First-principles data

Within HSE06 on r²SCAN geometries, an O atom (bonded to 1 In, 1 Ga and 1 Zn; 2.53 Å from the defect) at an O vacancy (charge 0; the missing O was bonded to 2 Ga and 1 Zn; nearest metals Zn at 1.4 Å, Ga at 1.7 Å, Ga at 2.8 Å, Ga at 3.6 Å and In at 3.7 Å) in low-density amorphous InGaZnO$_{4}$ (5.24 g/cm³) (remark: such values missed their lab check; a learned potential made the glass) is found to have an oxygen-17 quadrupolar coupling C_Q of 6.90 MHz.

An O atom (neighbours Ga at 1.81 Å (which has 3 O), Ga at 1.88 Å (5 O), In at 2.12 Å (5 O); 2.1 Å from the defect) at an O vacancy holding one H (charge -1; as H on metal; the missing O was bonded to 1 In, 2 Ga and 1 Zn; nearest metals Ga at 1.3 Å, In at 1.7 Å, Zn at 2.7 Å, Ga at 3.1 Å and Zn at 3.3 Å) in amorphous mixed oxide of indium, gallium and zinc in the atomic proportions 2:1:3 was studied in r2SCAN meta-GGA (remark: such values missed their lab check; a learned potential made the glass; metals trap two of the electrons, and in HSE06 such forms are almost never as stable as charge +1), where its oxygen-17 quadrupolar coupling C_Q equals 5.05 MHz and its η (EFG) equals 0.28.

An O atom (bonded to 2 In and 2 Zn; 3.16 Å from the defect) at interstitial H (charge +1; as a hydroxyl; nearest metals Zn at 2.4 Å, In at 2.7 Å, In at 2.9 Å, In at 2.9 Å and In at 2.9 Å) in amorphous In-Ga-Zn oxide (In:Ga:Zn = 5:1:3) was studied in LAK on r²SCAN geometries (remark: such values missed their lab check; a learned potential made the glass; includes a lasting rearrangement of the glass), where its oxygen-17 quadrupolar coupling C_Q equals 1.95 MHz.

Within HSE06 on r²SCAN geometries, an O atom (bonded to 3 Ga; 2.65 Å from the defect) at an O vacancy holding one H (charge -1; as H on metal; the missing O was bonded to 3 Ga; nearest metals Ga at 1.7 Å, Ga at 1.9 Å, Ga at 2.2 Å, Ga at 2.7 Å and Ga at 3.2 Å) in Ga$_{2}$O$_{3}$ in the amorphous state (remark: such values missed their lab check; a learned potential made the glass; metals trap two of the electrons, and in HSE06 such forms are almost never as stable as charge +1) is found to have an oxygen-17 quadrupolar coupling C_Q of 5.47 MHz.